| formula | system | functional | remark | IR intensity per cell with the field normal to the surface [km/mol] |
|---|---|---|---|---|
| Q³ α-cristobalite SiO2(101) surface (4.9 SiOH nm⁻²) | band of the bend of OH bonded to Hf and Si (one mode per cell) at the reacting site before the step O-Hf(NEtMe)(OH)2* + H2O → O-Hf(OH)3* + HNEtMe (earlier: Hf(NEtMe)4 binds at O-H and loses NEtMe as HNEtMe, then H2O replaces the grafted group's NEtMe with OH, releasing HNEtMe (twice)), 1.6 nm² supercell | rev-vdW-DF2 | not checked against measurements | 25 |